Computed values

| Formula | Symmetry | System | Method | Remark | Result |
|---|---|---|---|---|---|
| awaruite (Ni₃Fe) | - | (111) facet, 10.2 Å thick film | revPBE | - | density of states N(E) averaged over approximately EF ± 0.2 eV 0.846 states/eV per atom; spin polarisation of the electronic states near the Fermi level -64.36 %; largest single-site spin moment (m_max) 3.000 μ_B |
| CuAuTe (copper gold telluride) | Cmcm, no. 63 | (010) facet, 8.9 Å thick film | LDA | - | density of states N(E) averaged over approximately EF ± 0.2 eV 0.279 states/eV per atom |
| CoCuSn₂ intermetallic | P3̄m1, no. 164 | (101̄0) facet, 13.8 Å thick film | RPBE | - | density of states N(E) averaged over approximately EF ± 0.2 eV 0.691 states/eV per atom |
| 1T-PtSe2 | P-3m1 | sheet, 3 layers | PBE | doubtful | density of states N(E) averaged over approximately EF ± 0.2 eV 0.156 states/eV per atom |
| TlBi | F-43m | (110) surface, 9.7 Å film | PBEsol+D3 | doubtful: the cells may differ in a second way, such as a distortion that only some of them made, so their differences needn't come from the stated change | density of states N(E) averaged over approximately EF ± 0.2 eV 0.125 states/eV per atom |
| ordered W₀.₇₅Mo₀.₂₅Si₂ | Cmmm, no. 65 | (010) facet, 3.9 Å thick film | vdW-DF-cx | - | density of states N(E) averaged over approximately EF ± 0.2 eV 1.118 states/eV per atom |
| TaSi₂ (tantalum disilicide) | Fddd, no. 70 | (001) facet, 6.5 Å thick film | PBEsol | - | density of states N(E) averaged over approximately EF ± 0.2 eV 0.853 states/eV per atom |
| PdTaNbSe6 | Cm | sheet, 2 layers | PBE+D3(BJ) | - | density of states N(E) averaged over approximately EF ± 0.2 eV 0.186 states/eV per atom |